First-principles data

At the WC level, a (11-20)-oriented surface of ZnAl (R-3m) (8.6 Å thick film) (remark: doubtful: it includes the strain energy of another functional's geometry) shows a surface energy of 1.12 J/m^2.
According to GFN1-xTB (tight binding), ordered In0.2Ga0.8P0.4As0.6 (R3m) has an isotropic shear modulus μ (Hill approximation) of 28.88 GPa, a polycrystalline Young's modulus (Hill) of 75.11 GPa, an elastic stiffness constant C11 of 105.9 GPa, an elastic stiffness constant C12 of 42.12 GPa, an elastic stiffness constant C13 of 36.54 GPa and an elastic stiffness constant C33 of 122.1 GPa.
According to revPBE, TiMo2 (Fmmm) has a density of states within about 0.4 eV of the Fermi energy of 0.967 states/eV per atom.
At the HSEsol level, a 2D slab of Bi3Sb2AsSe3Te6 shows a theoretical band-gap energy of 1.02 eV.